PBE gives CN₂Ta₂W (space group Amm2) a DOS near E_F (about ±0.2 eV) of 0.140 states/eV per atom, an arithmetic mean of the Voigt and Reuss shear moduli of 182.3 GPa, an E_Hill of 458.0 GPa, a Poisson's ratio (Voigt–Reuss–Hill average) of 0.256, an aggregate compressional wave velocity V_P of 6.282 km s⁻¹ and a transverse sound velocity v_t of the polycrystalline aggregate of 3.596 km s⁻¹.